Simulation summary

Mg2PdAl intermetallic [P4/mmm, No. 123] by r2SCAN -> density of states within about 0.2 eV of the Fermi energy 0.324 states/eV per atom, average v_F 9.560 10⁵ m/s, Voigt–Reuss–Hill shear modulus 35.47 GPa, VRH-averaged elastic modulus E 93.30 GPa, elastic tensor component C11 98.78 GPa, elastic tensor component C12 73.49 GPa
strontium zinc gallium silicide Sr2Zn3Ga4Si [P-4m2, No. 115], -1.6% biaxial strain in the (001) plane by PBEsol (remark: doubtful) -> density of states within about 0.2 eV of the Fermi energy 0.353 states/eV per atom, strain-induced change in total energy 3.355 meV/atom